According to r²SCAN, HfTi3Mn3Ir (space group Pmmm) (remark: doubtful) has a volume of 14 Å³ per atom.
According to HSE06+D3, an ultrathin sheet of orthorhombic Ga$_2$SeS (space group #31) (number of layers: 1) has a theoretical smallest direct gap of 3.151 eV.
According to r²SCAN, substitutional Au on the Cu site in triclinic copper(II) niobate (space group #2) (1-in-4 replacement) (remark: not the ground state) has a largest spin moment on one atom of 0.683 μB.
At the GGA-PBEsol level, Sn substituting for Al (site 1 of 2) in ScAlN2 (space group P3m1) (1 in 8) shows a substitution energy of 4.2 eV.
At the GGA-PBEsol level, orthorhombic Cs$_2$AgCuO$_4$ (010) (space group #38) (d$_{slab}$ = 5.2 Å) shows a theoretical band gap of 1.1 eV.
At the r²SCAN+SOC level, a neutral Cd interstitial in Cd7Se6Te (space group R3m) (42-atom cell, from the pure elements) (remark: doubtful: it includes the strain energy of another functional's geometry) shows a defect formation energy of 2.0 eV.
According to HSE, orthorhombic Sr$_2$Pb (010) (space group #62) (d$_{slab}$ = 10.9 Å) (remark: doubtful: it includes the strain energy of another functional's geometry) has a surface energy of 0.6 J/m².
At the HSE level, substitutional Re on the Ru site in FeSi-type ruthenium monosilicide (1-in-16 replacement) (remark: doubtful: it includes the strain energy of another functional's geometry) shows a substitution energy of 1.3 eV.